First-principles data

Task: estimate the r2SCAN+U result for BaYCr2O8 (space group C2).
Answer: saturation magnetisation μ_0M_s 0.056 T

Q: What does r2SCAN+SOC give for Nb6FeP2 (space group P-62m)?
A: The iron orbital moment m_orb for S ∥ c is 0.024 Bohr magnetons and the orbital contribution to the Fe magnetic moment with spins oriented along the a axis is 0.025 Bohr magnetons.

Q: What does r2SCAN+rVV10 give for Au-197 Mossbauer data on Rb2HgAuI6 (space group #12)?
A: The quadrupole splitting (QS) at the Au site is 1.69 mm/s, the EFG Vzz (Au) is 15.9 ×10²¹ V/m² and the electric field gradient asymmetry η at the gold nucleus is 0.03.

Task: estimate the r²SCAN result for Ba5Si2Bi (space group I4/mcm).
Answer: shortest Si–Si distance 2.55 angstrom, distance between the nearest barium and silicon atoms 3.39 angstrom and distance between the nearest barium and bismuth atoms 3.73 angstrom

Task: estimate the r2SCAN with HSE06 band edges result for Sn on Bi's site in Bi2Te2O5(TeO3)2 (space group P21/c) (site 4e at 0.14 0.12 0.08, in the growth that favours it most).
Answer: formation energy in the +1 charge state with the Fermi level at the valence band maximum -0.62 eV

Measurements on ZnFe2O4 (Fd-3m) find an ordered moment of 4 μB (for Fe, 4.2 K).
Task: estimate the HSEsol result for spinel ZnFe2O4 (space group Fd-3m).
Answer: Fe spin magnetic moment ms 4.03 Bohr magnetons and O spin magnetic moment ms 0.29 Bohr magnetons

Task: estimate the r²SCAN result for CaPdAu3 (space group #63).
Answer: EFG Vzz (Pd) -6.59 ×10²¹ V/m²

Q: What does r2SCAN+SOC give for FeNiPt3 (space group C2/c)?
A: The Fe orbital magnetic moment (spin quantization axis along [4 0 −1]) is 0.072 Bohr magnetons, the Ni orbital magnetic moment (spin quantization axis along [4 0 −1]) is 0.027 Bohr magnetons, the m_orb(Fe) for M ∥ b is 0.079 Bohr magnetons and the m_orb(Ni) for M ∥ b is 0.014 Bohr magnetons.

Q: What does r²SCAN give for Au-197 Mossbauer data on TaMoAu (space group #11)?
A: The quadrupole splitting (QS) at the Au site is -1.02 mm/s, the EFG Vzz (Au) is -9.58 ×10²¹ V/m² and the electric field gradient asymmetry η at the gold nucleus is 0.00.

Q: What does r2SCAN+SOC give for Ti7Sn3O20 (space group Cmmm)?
A: The carrier concentration n = p in the undoped material at 900 K is 3.9e+14 per cm³.

Q: What does r²SCAN give for Sc2IrGe3 (space group #8)?
A: The EFG Vzz (Ir) is -8.96 ×10²¹ V/m², the electric field gradient asymmetry η at the iridium nucleus is 0.16, the modulus of the iridium nuclear quadrupole coupling e²Qq/h is 177 MHz and the highest ν_NQR(Ir) is 88.8 MHz.

Task: estimate the r2SCAN with HSE06 band edges result for an oxygen monovacancy (V_O) in ordered Mg0.5Cd0.5O (space group #8) (Wyckoff position 2a at (0.31, 0, 0.46), chemical potentials most favourable to the defect) (remark: further charges may be stable).
Answer: formation energy in the 0 charge state with the Fermi level at the valence band maximum 0.63 eV

Task: estimate the r2SCAN+rVV10 result for Ba6PN2 (space group #12).
Answer: net magnetization 0.00 μB per atom

Q: What does r2SCAN+U give for CoAlIrO6 (space group #163)?
A: The electric field gradient asymmetry η at the cobalt nucleus is 0.53.

Task: estimate the r²SCAN result for ScCoPt2 (space group #123).
Answer: EFG Vzz (Pt) 23.5 ×10²¹ V/m² and electric field gradient asymmetry η at the platinum nucleus 0.65

Task: estimate the r2SCAN+SOC result for FePd2Zn (space group #123).
Answer: magnetocrystalline anisotropy energy per unit volume -0.39 MJ/m³ and magneto-crystalline anisotropy energy E_MCA -0.14 meV per magnetic atom

Task: estimate the r²SCAN result for PdSn4 on CdSe(000-1).
Answer: interface energy per unit area 0.52 J/m2

Q: What does r2SCAN with HSE06 band edges give for Al on Ge's site in kyanite-type Al2GeO5 (space group P-1) (site 2i at 0.31 0.29 0.67, in the growth that favours it most) (remark: further charges may be stable)?
A: The ΔHf (EF = E_VBM + Eg/2) is 0.40 eV.

Q: What does r²SCAN give for Ba5IrIn (space group #15)?
A: The EFG Vzz (Ir) is -9.75 ×10²¹ V/m², the electric field gradient asymmetry η at the iridium nucleus is 0.53, the modulus of the iridium nuclear quadrupole coupling e²Qq/h is 192 MHz, the highest ν_NQR(Ir) is 101 MHz, the EFG Vzz (In) is 3.45 ×10²¹ V/m² and the electric field gradient asymmetry η at the indium nucleus is 0.66.

Q: What does r²SCAN give for AuNbSe2 (space group P63/mmc)?
A: The EFG Vzz (Au) is -35.3 ×10²¹ V/m², the electric field gradient asymmetry η at the gold nucleus is 0.00, the modulus of the gold nuclear quadrupole coupling e²Qq/h is 467 MHz and the highest ν_NQR(Au) is 234 MHz.

Task: estimate the r2SCAN+SOC result for CaCr2P2 (space group #139).
Answer: chromium orbital moment m_orb for S ∥ c -0.009 Bohr magnetons and orbital contribution to the Cr magnetic moment with spins oriented along the a axis -0.013 Bohr magnetons

Q: What does HSE06+SOC give for SrLaTa2O3N3 (space group P1)?
A: The intrinsic thermopower at 900 K is -415 uV/K.

Q: What does r²SCAN give for BaTi2O5 (BT2) (space group #5)?
A: The rms displacement of O along the a axis at 298 K is 0.079 angstrom, the b-axis RMS displacement of O at 298 K is 0.080 angstrom and the rms thermal displacement of O atoms parallel to c at 298 K is 0.084 angstrom.

As measured, Cu3N (Pm-3m) has a band gap of 1.75 eV.
Q: What does G₀W₀@r2SCAN give for anti-ReO3 cuprous nitride (at the r²SCAN equilibrium geometry)?
A: The theoretical energy gap is 0.76 eV.

Q: What does r2SCAN with HSE06 band edges give for manganese substituting for zinc (Mn_Zn) in Zn4B6O13 (space group #217) (at the chemical potential limit most favorable to the defect)?
A: The ΔHf (EF = E_VBM + Eg/2) is 0.05 eV.

Task: estimate the r²SCAN result for Ir-193 Mossbauer data on Ca2Ir2Si2C (space group #12).
Answer: quadrupole splitting (QS) at the Ir site -2.22 mm/s, EFG Vzz (Ir) -14.0 ×10²¹ V/m² and electric field gradient asymmetry η at the iridium nucleus 0.40

Q: What does r2SCAN+U give for KNiCoF6 (space group #5)?
A: The distance between the nearest cobalt and fluorine atoms is 1.92 angstrom, the distance between the nearest nickel and fluorine atoms is 1.99 angstrom and the distance between the nearest potassium and fluorine atoms is 2.64 angstrom.

Q: What does r²SCAN give for Ir-193 Mossbauer data on TaNi2Ir (space group #63)?
A: The quadrupole splitting (QS) at the Ir site is 2.20 mm/s, the EFG Vzz (Ir) is 12.8 ×10²¹ V/m² and the electric field gradient asymmetry η at the iridium nucleus is 0.85.

Task: estimate the HSE result for Fe(O2)F2 (space group #2).
Answer: magnitude of the largest Fe magnetic moment within atomic spheres 3.47 Bohr magnetons and magnitude of the largest O magnetic moment within atomic spheres 0.56 Bohr magnetons

Q: What does r²SCAN give for VCo6Ga (space group #123)?
A: The Curie point temperature is 794 K, the T_ord (mean field) is 1100 K, the Curie-Weiss temperature θCW is -378 K, the total magnon bandwidth W_mag is 669 meV, the spin-wave stiffness is 638 meV Å² and the exchange stiffness constant is 19 pJ/m.

Task: estimate the r2SCAN+rVV10 with HSE06 band edges result for Fm-3m PbSe (100) covered by P2_12_12_1 Rb2S5 (001) (remark: this method missed its lab check).
Answer: electron barrier from PbSe into Rb2S5 1.33 eV

Q: What does r2SCAN+U give for a configurationally random alloy of MgV0.25Al1.75O4 (space group #227)?
A: The ⟨dNN(V–O)⟩ is 2.01 angstrom and the ⟨dNN(Al–O)⟩ is 1.92 angstrom.